DFT results

ZnN2F2 (C2/m), under 2 GPa pressure
functional: vdW-DF2
remark: doubtful: the cell isn't fully relaxed
minimum optical phonon frequency ω_min at the Γ point (imaginary modes negative): 72.59 cm-1

AlAg3 (Imm2)
functional: DFT (r2SCAN)
minimum optical phonon frequency ω_min at the Γ point (imaginary modes negative): 59.94 cm-1

TiHfC (Pmn21)
functional: PBEsol+DMFT
maximum dynamically screened moment of a d shell in the paramagnetic state: 0.121 μ_B
highest instantaneous on-site magnetic moment of the d electrons: 1.555 μ_B
effective mass enhancement: 1.078

PdZr (P4/nmm)
functional: MS-B86bl
volume per atom: 18.6 Å³/atom

Al2W2S3O5 (P1)
functional: DFT (PBEsol)
calculated density: 6.333 g/cm3
mean distance to the closest neighbouring atom: 1.967 Å
unit cell dimension a: 4.934 Å
b lattice parameter: 5.854 Å
lattice parameter c: 6.023 Å
average bond length from O to its 3 closest atoms: 2.016 Å

ordered Hf2Ga0.5Al0.5N (P-6m2), in the Ti4GaAlN2 lattice
functional: r²SCAN+SOC
DOS within ~0.2 eV of E_F: 0.279 states/eV per atom

ScYSb (P4/nmm)
functional: DFT (r2SCAN)
unit cell dimension a: 4.340 Å
lattice parameter c: 8.162 Å
calculated density: 5.521 g/cm3
mean distance to the closest neighbouring atom: 3.090 Å
average bond length from Y to its 5 closest atoms: 3.147 Å

PdP2 (C2/c), -1.6% uniaxial strain along [001]
functional: hybrid DFT (HSE06)
volume per atom: 16.6 Å³/atom

PdRu5Si4 (P4/mmm)
functional: HISS
theoretical VBM–CBM gap: 0.00 eV

ordered Zn2AsI0.5Br0.5 (I-4), (100) plane strained biaxially by +0.8%
functional: TASK
theoretical VBM–CBM gap: 2.68 eV

GaTi4C2P (P-6m2)
functional: hybrid DFT (HSE06)
minimum optical phonon frequency ω_min at the Γ point (imaginary modes negative): 109.3 cm-1

MoRh6Al (P4/mmm)
functional: hybrid DFT (HSE06)
formation energy: -0.53 eV per atom